First-principles data

* tantalum palladium nickel germanide (TaPdNi2Ge2) in P4mm: SevenNet-0 (machine-learned potential) (remark: without LO-TO splitting) highest-frequency Γ mode without LO–TO splitting 266 cm^-1
* In3B2AsSb4 in R3m: GGA-PBEsol (remark: without LO-TO splitting) highest-frequency Γ mode without LO–TO splitting 562 cm^-1